Task: estimate the DFT (PBE) result for NbWCN [P3m1] (+0.75% biaxial strain in the (0001) plane).
Answer: out-of-plane strain normal to (0001) -0.268 %

Task: estimate the DFT (PBEsol) result for Zr$_{3}$CN [R3c, rhombohedral] (+3% biaxial strain in the (0001) plane).
Answer: out-of-plane strain normal to (0001) -1.903 %

Q: What does DFT (PBEsol) give for Ti$_{5}$Pt$_{5}$Ge$_{3}$Si$_{2}$ [R3m, rhombohedral] (-1.2% biaxial strain in the (0001) plane)?
A: The out-of-plane strain normal to (0001) is 0.962 %.

Q: What does DFT (PBEsol) give for wurtzite MgTe [P63mc] (+2.4% biaxial strain in the (0001) plane)?
A: The out-of-plane strain normal to (0001) is -2.288 %.

Task: estimate the DFT (PBEsol) result for InAlSn$_{2}$O$_{6}$ [R3, rhombohedral] (-0.5% biaxial strain in the (0001) plane).
Answer: out-of-plane strain normal to (0001) 0.532 %

Task: estimate the rev-vdW-DF2 result for GeSb2Te4 [R3m] (-3% biaxial strain in the (0001) plane).
Answer: out-of-plane strain normal to (0001) 3.511 %

Task: estimate the DFT (PBEsol) result for beta-quartz SiO$_{2}$ (+1.5% biaxial strain in the (0001) plane).
Answer: out-of-plane strain normal to (0001) -1.827 %

Q: What does DFT (PBEsol) give for Sn$_{3}$PtS$_{8}$ [R-3m, rhombohedral] (-0.8% biaxial strain in the (0001) plane)?
A: The out-of-plane strain normal to (0001) is 0.317 %.

Task: estimate the DFT (PBEsol) result for NbWCo$_{6}$ [P-6m2, hexagonal] (-1.2% biaxial strain in the (0001) plane).
Answer: out-of-plane strain normal to (0001) 0.771 %

Task: estimate the r2SCAN meta-GGA result for wurtzite GaP (+0.75% biaxial strain in the (0001) plane).
Answer: out-of-plane strain normal to (0001) -0.250 %

Q: What does DFT (PBEsol) give for hexagonal CdTe (-1% biaxial strain in the (0001) plane)?
A: The out-of-plane strain normal to (0001) is 0.800 %.

Q: What does rev-vdW-DF2 give for WSnSe$_{4}$ [P-6m2, hexagonal] (-1.2% biaxial strain in the (0001) plane)?
A: The out-of-plane strain normal to (0001) is 1.038 %.

Q: What does DFT-LDA give for ScBiFe2O6 [R3] (-1.5% biaxial strain in the (0001) plane)?
A: The out-of-plane strain normal to (0001) is 1.987 %.

Q: What does rev-vdW-DF2 give for WMoSeTe$_{3}$ [P3m1, trigonal] (-1.2% biaxial strain in the (0001) plane)?
A: The out-of-plane strain normal to (0001) is 0.587 %.

Task: estimate the DFT (PBEsol) result for TaNb$_{4}$N$_{5}$ [P-6m2, hexagonal] (+1.5% biaxial strain in the (0001) plane).
Answer: out-of-plane strain normal to (0001) -0.526 %

Task: estimate the DFT (PBEsol) result for NbWMo [P3m1, trigonal] (-3% biaxial strain in the (0001) plane).
Answer: out-of-plane strain normal to (0001) 3.797 %